DFT results

Formula	Symmetry	Method	Longitudinal speed of sound in a polycrystal [km/s]	Transverse speed of sound in a polycrystal [km/s]	Elastic Debye temperature [K]
Ga2Al2B2Sb5P	C2	MACE-MPA-0 (machine-learned potential)	4.516	2.272	263.2